Simulation summary

r2SCAN on r2SCAN+rVV10 geometries predicts that an N atom (in F5H5HfN3W; bonded to W and Hf; accepting an H bond from N) of the adsorbed product of the step Hf-N-H* + WF6 → Hf-N-WF5* + HF (earlier: HfCl4 binds at N-H and loses Cl as HCl, then NH3 replaces the grafted group's Cl with NH2, releasing HCl (three times)) on β-Si3N4(0001) with 6.0 NH2 and 6.0 NH per nm² (coverage 0.67 per nm²) (remark: the product may have lower forms) has a ground-state Bader charge of N of -1.21 e, a Bader charge on core-ionised N, counting the hole's positive charge of -1.03 e and a gain in QTAIM electron population of the adsorbate due to the core hole (exaggerates the charge transfer) of 0.18.
r2SCAN on r2SCAN+rVV10 geometries predicts that an N atom (bonded to 2 C and Ta, and to Zn of the surface) of intact adsorbed Ta(NMe2)5 on clean a-InGaZnO4 slab (areal coverage of 0.86 per square nanometer) (remark: one small patch, and a learned potential made the glass; partly dissociated, with a bond stretched by over 18%; at best metastable, as a reacted form is lower; a bond of the surface opens) has a ground-state Bader charge of N of -1.24 e, a Bader charge on core-ionised N, counting the hole's positive charge of -1.18 e and a gain in QTAIM electron population of the adsorbate due to the core hole (exaggerates the charge transfer) of 0.24.
r²SCAN gives interstitial N at the intrinsic stacking fault on (111) in Cu (Fm-3m) a net atomic charge of N from Bader analysis, lowest-energy site in the fault of -1.25 e, a nearest-neighbor distance of N at the most stable fault site of 1.917 Å, a QTAIM charge of N at a site remote from the fault of -1.26 e, a shortest interatomic distance to N at a site far from the fault of 1.912 Å and a V_rel (far from the fault) of 9.9 Å³.
r2SCAN on r2SCAN+rVV10 geometries predicts that a surface N atom (bonded to 5 Ti, and to C of the adsorbate; 0.1 Å below the adsorbate-free surface's top heavy atom) beside intact adsorbed CO2 on TiN(100) (clean surface) (areal coverage of 0.86 per square nanometer) has a ground-state Bader charge of N of -1.66 e and a Bader charge on core-ionised N, counting the hole's positive charge of -1.41 e.